Compound, Symmetry, Method, Remark, Result
ErFe3N4, Amm2, r2SCAN meta-GGA, 4f moments left out, largest atomic magnetic moment 3.23 μB; net magnetization 0.00 T; magnitude of the spin polarisation of the Fermi-level density of states 0.00 %
Mn2VTe5, P1, r2SCAN+rVV10, -, largest atomic magnetic moment 3.89 μB; net magnetization 0.52 T; magnitude of the spin polarisation of the Fermi-level density of states 85 %; ferromagnetic stabilization energy relative to the lowest competing magnetic order 44 meV per magnetic atom
Ti3Mn4Sb, Im-3m, r2SCAN meta-GGA, -, largest atomic magnetic moment 2.84 μB; net magnetization 0.58 T; magnitude of the spin polarisation of the Fermi-level density of states 24 %
CuFe5N4, P4/mmm, r2SCAN meta-GGA, -, largest atomic magnetic moment 3.19 μB; net magnetization 0.19 T; magnitude of the spin polarisation of the Fermi-level density of states 38 %; ferromagnetic stabilization energy relative to the lowest competing magnetic order -24 meV per magnetic atom
MnCu2, I4/mmm, r2SCAN meta-GGA, -, largest atomic magnetic moment 3.81 μB; net magnetization 1.23 T; magnitude of the spin polarisation of the Fermi-level density of states 16 %; ferromagnetic stabilization energy relative to the lowest competing magnetic order 121 meV per magnetic atom
Y4CoSi2, Pnma, r2SCAN meta-GGA, -, largest atomic magnetic moment 1.48 μB; net magnetization 0.00 T; ferromagnetic stabilization energy relative to the lowest competing magnetic order -14 meV per magnetic atom
Bi2ZnFeTe5, P-3m1, r2SCAN+rVV10, -, largest atomic magnetic moment 3.37 μB; net magnetization 0.00 T
BeMnF6, P21/m, r2SCAN meta-GGA, -, largest atomic magnetic moment 2.30 μB; net magnetization 0.00 T; ferromagnetic stabilization energy relative to the lowest competing magnetic order -1 meV per magnetic atom
Ta2NiO4Se2, C2/m, r2SCAN+rVV10, -, largest atomic magnetic moment 0.40 μB; net magnetization 0.00 T; magnitude of the spin polarisation of the Fermi-level density of states 16 %
TaTcO4, I41md, r2SCAN meta-GGA, -, largest atomic magnetic moment 1.05 μB; net magnetization 0.00 T
CuCoScF7, P21/c, r2SCAN+U, -, largest atomic magnetic moment 2.64 μB; net magnetization 0.00 T; ferromagnetic stabilization energy relative to the lowest competing magnetic order -18 meV per magnetic atom
BaSrRuNbO6, F-43m, r2SCAN meta-GGA, -, largest atomic magnetic moment 0.63 μB; net magnetization 0.09 T; magnitude of the spin polarisation of the Fermi-level density of states 100 %; ferromagnetic stabilization energy relative to the lowest competing magnetic order 49 meV per magnetic atom